First-principles data

When intermetallic Fe4ZnGa(010) in C2/m, #12 (thickness t = 4.0 Å) is calculated with PBEsol+SOC, the density of states within about 0.2 eV of the Fermi level is 0.950 states/eV per atom, the largest spin moment on one atom is 2.618 μB and the largest orbital moment on one atom, in size is 0.076 μB.

When a neutral Sc vacancy (site 1 of 2) in Y2Sc4InN7 in C2/m (42-atom cell, from the pure elements) is calculated with SevenNet-0 (machine-learned potential), the formation energy is 6.54 eV.

We ran r²SCAN on the (110) facet of CoNiAs (cobalt nickel arsenide) in F-43m, #216 (thickness t = 9.5 Å) and found that its surface energy is 1.48 J/m².

When a neutral Hg vacancy (VHg) in SrHgO2 (strontium mercury oxide) in R-3m, #166 (28-atom supercell) is calculated with PBEsol+D3(BJ), the net spin moment of the cell is 2 μB and the largest spin moment on one atom is 0.873 μB.

We ran vdW-DF-C09 on intermetallic Ca6Ir6Al2Ga in Immm, #71 (remark: doubtful: it includes the strain energy of another functional's geometry) and found that its energy of mixing from Ca2Ir2Ga and Ca2Ir2Al in the Immm structure is -0.378 meV/atom.

When In substituting for Cd (site 4 of 7) in Cd7S6Se in P1 (1 in 14) is calculated with N12, the substitution energy is 0.87 eV.

When Li2InSbSe4 in I-4m2 is calculated with PET-MAD-S 1.6 (machine-learned potential), the volume is 22.3 Å³ per atom.

We ran PBEsol on Sc4CS3 in I4/mmm, #139 and found that its volume is 16.0 Å³ per atom.

When Ag2HgGeS4 in I-4, #82 is calculated with r²SCAN, the volume is 23.2 Å³ per atom.

We ran PBEsol+DMFT on heazlewoodite-type trinickel diselenide(0001) (thickness t = 4.7 Å) and found that its largest lasting moment of a d shell in the paramagnet is 0.317 μB, its largest instantaneous moment of a d shell is 1.054 μB and its mass enhancement of the quasiparticles is 1.993.

When a neutral Y vacancy (VY) (next to 1 Bi, 7 Mg and 6 Y) in intermetallic Mg5Y6Bi in Immm, #71 (24-atom supercell) is calculated with r²SCAN (remark: doubtful: the result may have an error that comes from the set-up or the analysis), the mean outward shift of the defect site's first shell of neighbours is -0.115 Å.

We ran MACE-MPA-0 (machine-learned potential) on a neutral Si vacancy (14-fold site) in Ti3TaGe2Si6 in C222 (24-atom cell, from the pure elements) and found that its formation energy is 1.81 eV.

We ran PBEsol on Au8AgZn6 in R-3 and found that its formation energy is -0.12 eV per atom.

We ran HSE06 on TaMn2B4 (tantalum manganese boride) in Immm, #71 and found that its density of states within about 0.2 eV of the Fermi level is 0.188 states/eV per atom, its spin polarisation near the Fermi level is 11.17 % and its largest spin moment on one atom is 2.781 μB.

We ran N12 on S substituting for Se (site 1 of 7) in Cd5Zn2Se7 in Cm (1 in 21) (remark: doubtful: it includes the strain energy of another functional's geometry) and found that its substitution energy is -0.06 eV.

When TaWSi (tantalum tungsten silicide) in Ima2, #46 is calculated with PBEsol, the density of states within about 0.2 eV of the Fermi level is 0.722 states/eV per atom.

We ran LDA on a neutral In vacancy in InGa3AlN5 in Imm2 (50-atom cell) and found that its calculated widest gap near the Fermi level is 0.986 eV and its calculated gap between filled and empty levels is 0.057 eV.

When a substitutional Ti impurity at the Zr site (TiZr) (site 2 of 3) in Zr2S3 (zirconium sulfide) in P-31c, #163 (substitution level 1/16) is calculated with GAM (remark: doubtful: it includes the strain energy of another functional's geometry), the substitution energy is 0.43 eV.

We ran TASK on MgMo3S4 (magnesium molybdenum sulfide) in P-1, #2 and found that its calculated widest gap near the Fermi level is 1.508 eV and its calculated gap between filled and empty levels is 1.508 eV.

When a neutral Ir vacancy (VIr) (site 2 of 3) in intermetallic Ir3RhAl6 in P3m1, #156 (supercell size: 30 atoms, reference: pure elements) is calculated with TPSS (remark: doubtful: it includes the strain energy of another functional's geometry), the formation energy is 1.79 eV.

When Fr2VOF5 in I4mm, #107 is calculated with HSE06, the formation energy is -2.90 eV per atom.

We ran LDA on SO3 (sulphur trioxide) in P21/c, #14 and found that its calculated widest gap near the Fermi level is 5.324 eV and its calculated gap between filled and empty levels is 5.324 eV.

We ran r²SCAN+D3(BJ) on a neutral Se vacancy (VSe) (site 3 of 6) in ZrTiSe3Te in Pm, #6 (24-atom supercell) and found that its mean outward shift of the defect site's first shell of neighbours is 0.162 Å and its largest shift of a host atom is 0.198 Å.

We ran rMS-RPBEl on MgZrTiO5 (magnesium zirconium titanium oxide) in C2/m, #12 and found that its formation energy is -2.99 eV per atom.

We ran N12 on antifluorite magnesium silicide(311) (thickness t = 17.2 Å) and found that its work function is 3.62 eV.

When intermetallic PtAgBi6(11-20) in R-3, #148 (thickness t = 7.0 Å) is calculated with PBEsol, the calculated band gap is 0.00 eV.

We ran PBEsol on intermetallic EuGa2Al2(100) in I4/mmm, #139 (thickness t = 6.3 Å) and found that its mean distance to the nearest neighbour is 2.691 Å, its distance between the film's outermost nuclei is 4.511 Å and its shortest distance between two atoms is 2.503 Å.

We ran r²SCAN+D3(BJ)-ATM on Bi substituting for Te in Cd3SSeTe in Cc (1 in 6) (remark: doubtful: it includes the strain energy of another functional's geometry) and found that its substitution energy is 2.22 eV.

We ran HSE06 on SrGeP2O8 in C2/c, #15 and found that its lattice constant a is 16.42 Å, its lattice constant b is 5.064 Å and its lattice constant c is 7.962 Å.

When Fe substituting for W in TiNbWAl5 in P4/mmm (1 in 4) is calculated with r²SCAN, the density of states within about 0.4 eV of the Fermi level is 0.433 states/eV per atom, the spin polarisation near the Fermi level is -1.35 %, the net spin moment of the cell is 3.971 μB and the largest spin moment on one atom is 3.032 μB.

When neutral Bi on the Te site (BiTe) in La3Bi2Te (lanthanum bismuth telluride) in Immm, #71 (30-atom supercell) is calculated with r²SCAN, the density of states within about 0.4 eV of the Fermi level is 0.377 states/eV per atom.

We ran MACE-MPA-0 (machine-learned potential) on intermetallic Ta6W5Ru in Immm, #71 and found that its formation energy is -0.18 eV per atom.